{"formula": "GaN in the B4 (wurtzite) structure", "case": "(0001) film with ε_xx = ε_yy = +2% in the film plane, all dipoles reversed together via the layered hexagonal structure", "xc": "DFT (PBEsol)", "P_s along c (ΔP/2) [μC/cm2]": 126.3}
{"formula": "wurtzite GaN containing 41.7 at.% scandium relative to total cations", "case": "(0001) film, -3% biaxial strain, Ga28Sc20N48 SQS cell, homogeneous polarization switching via the h-BN-like structure", "xc": "r2SCAN+rVV10", "P_s along c (ΔP/2) [μC/cm2]": 127.4, "mean anion travel with respect to the cation sublattice [Å]": 1.335, "average dynamical charge per anion along the switching path [e]": -2.89}
{"formula": "wurtzite Al0.75Sc0.25N containing 12.5 at.% gadolinium relative to total cations", "case": "stress-free, single Al30Sc12Gd6N48 special quasirandom structure, collective polarization reversal through the hexagonal-BN-like intermediate", "xc": "DFT (PBEsol)", "P_s along c (ΔP/2) [μC/cm2]": 103.1}
{"formula": "wurtzite-type GaN with Sc substituting 33.3% of the cations in c-axis-oriented columns", "case": "zero stress, Ga32Sc16N48 supercell, homogeneous polarization switching via the layered hexagonal phase", "xc": "DFT-LDA", "P_s along c (ΔP/2) [μC/cm2]": 118.5}
{"formula": "wurtzite AlN containing 16.7 at.% scandium relative to total cations", "case": "(0001) film, +3% biaxial strain, Al40Sc8N48 SQS cell, homogeneous polarization switching via the h-BN-like structure", "xc": "r2SCAN+rVV10", "P_s along c (ΔP/2) [μC/cm2]": 105.7, "mean anion travel with respect to the cation sublattice [Å]": 0.964, "average dynamical charge per anion along the switching path [e]": -3.09}
{"formula": "wurtzite GaN with Y on 25% of the cation sites", "case": "stress-free, one quasi-random Ga36Y12N48 cell, uniform polarization reversal through the layered hexagonal structure", "xc": "r2SCAN meta-GGA", "P_s along c (ΔP/2) [μC/cm2]": 112.7}
{"formula": "wurtzite AlN containing 8.33 at.% scandium relative to total cations", "case": "(0001) film, +3% biaxial strain, Al44Sc4N48 SQS cell, homogeneous polarization switching via the h-BN-like structure", "xc": "DFT (PBEsol)", "P_s along c (ΔP/2) [μC/cm2]": 111.6}
{"formula": "wurtzite Al0.75Sc0.25N containing 8.33 at.% gallium relative to total cations", "case": "(0001) film, +2% biaxial strain, Al32Sc12Ga4N48 SQS cell, homogeneous polarization switching via the h-BN-like structure", "xc": "DFT (PBEsol)", "P_s along c (ΔP/2) [μC/cm2]": 103.8}